Fe3Pt2Pd (space group Imma, No. 74), FM by DFT-r2SCAN → unit-cell parameter a 3.866 Å, b lattice parameter 7.428 Å, lattice constant c 11.57 Å, density 13.28 g/cm^3, ⟨d_NN⟩ 2.665 Å
Ta3SBr7 (space group Cm, No. 8), -1.5% [010] uniaxial strain by r2SCAN+D3(BJ) → unit-cell parameter a 12.33 Å, b lattice parameter 6.981 Å, lattice constant c 8.795 Å, density 6.889 g/cm^3, ⟨d_NN⟩ 2.549 Å, min. Ta–1NN distance 2.390 Å
W6CoPtNi4 (space group Amm2), -4.5% biaxial strain in the (100) plane by DFT-r2SCAN → unit-cell parameter a 2.755 Å, b lattice parameter 5.064 Å, lattice constant c 21.85 Å, density 17.35 g/cm^3, ⟨d_NN⟩ 2.517 Å, min. Pt–1NN distance 2.532 Å
AgCu3Au3In (space group P-6m2, No. 187) by DFT-r2SCAN → unit-cell parameter a 5.737 Å, lattice constant c 4.473 Å, density 13.08 g/cm^3, ⟨d_NN⟩ 2.774 Å, min. Au–1NN distance 2.764 Å, longest Au–neighbour distance in the first coordination sphere 2.951 Å
LuNb2Al4 (space group I4/mmm, No. 139) by DFT-PBEsol → unit-cell parameter a 6.794 Å, lattice constant c 5.416 Å, density 6.225 g/cm^3, ⟨d_NN⟩ 2.707 Å
YSc2Pd3 (space group P4/mmm, No. 123) by DFT-r2SCAN → unit-cell parameter a 3.343 Å, lattice constant c 10.22 Å, density 7.237 g/cm^3, ⟨d_NN⟩ 2.869 Å, min. Sc–1NN distance 2.820 Å, longest Sc–neighbour distance in the first coordination sphere 2.876 Å
Zn5S3Se2 (space group R3m), -1.5% uniaxial strain along [0001] by DFT-r2SCAN → unit-cell parameter a 3.899 Å, lattice constant c 47.01 Å, density 4.678 g/cm^3, ⟨d_NN⟩ 2.352 Å, min. Se–1NN distance 2.409 Å, longest Se–neighbour distance in the first coordination sphere 2.442 Å
InGaP2 (space group P3m1), -1.5% biaxial strain in the (0001) plane by DFT-r2SCAN → unit-cell parameter a 3.939 Å, lattice constant c 20.00 Å, density 4.568 g/cm^3, ⟨d_NN⟩ 2.409 Å, min. Ga–1NN distance 2.355 Å, longest Ga–neighbour distance in the first coordination sphere 2.400 Å